First-principles data

According to r2SCAN, Cs₂SiS₃ in C2/m (-2.25% uniaxial strain along [010]) has a calculated minimum direct band gap of 3.409 eV.
According to r2SCAN, Hf₆CdAg₅ in Cmm2 (remark: without LO-TO splitting) has a top zone-centre optical mode of 168 cm-1.